Computed values

With LDA, we obtain for Ta3SnPb2Se6 (space group #189) (remark: doubtful: it includes the strain energy of another functional's geometry) a mixing energy relative to TaSnSe2 and TaPbSe2 in the P-6m2 structure of 1.895 meV per atom.